Computed values

[r²SCAN molecular dynamics] initially bare monoclinic HfO2(-111), then modified (O replaced by 2 Cl: 0.8 per nm²), recoil ejection of HfCl from the surface, kick along the outward normal to the group HfCl as a whole with ligands that it shared with its neighbours, which has 6 Hf-O and 1 Cl-Hf bonds to the surface and whose Hf lies 2.45 Å below the highest atom, 1.31 nm² cell at 0 K, one trajectory after a recoil of 19.76 eV, the departing fragment being the kicked atoms with any ligands that hung on them, less any that have broken away: largest surface-ward force on the departing fragment = 6.37 eV/Å, fragment rise at F_max = 0.66 Å